First-principles data

Crystal & Space group & System & Theory & Remark & Result \\
\hline
nickel silicide NiSi2 & Fm-3m & - & r2SCAN & not checked against measurements & bulk ballistic G/A along [001] (T = 300 K) 0.522 ×10¹⁵ S/m² \\
niobium phosphide NbP & I4_1md & - & RPBE on rescaled r2SCAN geometries & not checked against measurements & bulk ballistic G/A along [010] (T = 300 K) 0.0620 ×10¹⁵ S/m² \\
molybdenum silicide MoSi2 & I4/mmm & - & PBEsol + non-self-consistent spin-orbit coupling on rescaled r2SCAN geometries & not checked against measurements & bulk ballistic G/A along [010] (T = 300 K) 0.117 ×10¹⁵ S/m² \\
Au & Fm-3m & - & PBEsol on rescaled r2SCAN geometries & not checked against measurements & bulk ballistic G/A along [1-21] (T = 300 K) 0.883 ×10¹⁵ S/m² \\
rhodium silicide RhSi & Pnma & - & PBEsol on rescaled r2SCAN geometries & not checked against measurements & bulk ballistic G/A along [001] (T = 300 K) 0.240 ×10¹⁵ S/m² \\
tantalum arsenide TaAs & I4_1md & - & PBEsol on rescaled r2SCAN geometries & not checked against measurements & bulk ballistic G/A along [1-10] (T = 300 K) 0.0438 ×10¹⁵ S/m² \\
Ag & Fm-3m & - & RPBE on rescaled r2SCAN geometries & not checked against measurements & bulk ballistic G/A along [10-1] (T = 300 K) 0.867 ×10¹⁵ S/m² \\
Co & Fm-3m & - & r2SCAN on rescaled PBEsol geometries & not checked against measurements & bulk ballistic G/A along [10-1] (T = 300 K) 1.30 ×10¹⁵ S/m² \\
Ir & Fm-3m & - & RPBE on rescaled r2SCAN geometries & not checked against measurements & bulk ballistic G/A along [111] (T = 300 K) 1.88 ×10¹⁵ S/m² \\
ZrN & Fm-3m & - & r2SCAN & not checked against measurements & bulk ballistic G/A along [100] (T = 300 K) 1.05 ×10¹⁵ S/m² \\
ruthenium silicide RuSi & Pm-3m & - & PBEsol on rescaled r2SCAN geometries & not checked against measurements & bulk ballistic G/A along [1-21] (T = 300 K) 0.454 ×10¹⁵ S/m² \\
CoSi & P213 & - & PBEsol on rescaled r2SCAN geometries & not checked against measurements & bulk ballistic G/A along [111] (T = 300 K) 0.0779 ×10¹⁵ S/m² \\
TiAl intermetallic & P4/mmm & orientations given relative to the four-atom cell axes & PBEsol on rescaled r2SCAN geometries & not checked against measurements & bulk ballistic G/A along [001] (T = 300 K) 0.742 ×10¹⁵ S/m² \\
titanium nitride TiN & Fm-3m & - & r2SCAN & not checked against measurements & bulk ballistic G/A along [1-21] (T = 300 K) 1.28 ×10¹⁵ S/m² \\
CuAl2 intermetallic & I4/mcm & - & PBEsol on rescaled r2SCAN geometries & not checked against measurements & bulk ballistic G/A along [100] (T = 300 K) 0.954 ×10¹⁵ S/m² \\
Al3Ti intermetallic & I4/mmm & D0_22 structure & r2SCAN & not checked against measurements & bulk ballistic G/A along [11-1] (T = 300 K) 0.516 ×10¹⁵ S/m² \\
NiAl intermetallic & Pm-3m & - & PBEsol on rescaled r2SCAN geometries & not checked against measurements & bulk ballistic G/A along [10-1] (T = 300 K) 1.03 ×10¹⁵ S/m² \\
Mo3Al & Pm-3n & - & r2SCAN & not checked against measurements & bulk ballistic G/A along [100] (T = 300 K) 0.575 ×10¹⁵ S/m² \\
RhAl intermetallic & Pm-3m & - & PBEsol on rescaled r2SCAN geometries & not checked against measurements & bulk ballistic G/A along [1-10] (T = 300 K) 0.423 ×10¹⁵ S/m² \\
Ta & Im-3m & - & PBEsol + non-self-consistent spin-orbit coupling on rescaled r2SCAN geometries & not checked against measurements & bulk ballistic G/A along [1-1-1] (T = 300 K) 1.81 ×10¹⁵ S/m² \\
Mo2N & I41/amd & - & PBEsol on rescaled r2SCAN geometries & not checked against measurements & bulk ballistic G/A along [001] (T = 300 K) 0.892 ×10¹⁵ S/m² \\
tantalum nitride TaN & P-6m2 & - & PBEsol on rescaled r2SCAN geometries & not checked against measurements & bulk ballistic G/A along [10-10] (T = 300 K) 0.0464 ×10¹⁵ S/m² \\
niobium silicide NbSi2 & P6_222 & - & RPBE on rescaled r2SCAN geometries & not checked against measurements & bulk ballistic G/A along [10-10] (T = 300 K) 0.342 ×10¹⁵ S/m² \\
W & Im-3m & - & RPBE on rescaled r2SCAN geometries & not checked against measurements & bulk ballistic G/A along [001] (T = 300 K) 0.901 ×10¹⁵ S/m² \\